DFT results

According to r2SCAN+rVV10, a stack of 7 WS2 monolayers arranged as AbA BcB CaC AbA BcB CaC AbA (registry given bottom first, anions in caps) has a spacing between the facing atomic planes of layers 1 and 2 (from the bottom) of 3.132 Å, a spacing between the facing atomic planes of layers 2 and 3 (from the bottom) of 3.119 Å, a spacing between the facing atomic planes of layers 3 and 4 (from the bottom) of 3.117 Å, a spacing between the facing atomic planes of layers 4 and 5 (from the bottom) of 3.117 Å, a spacing between the facing atomic planes of layers 5 and 6 (from the bottom) of 3.120 Å and a spacing between the facing atomic planes of layers 6 and 7 (from the bottom) of 3.132 Å.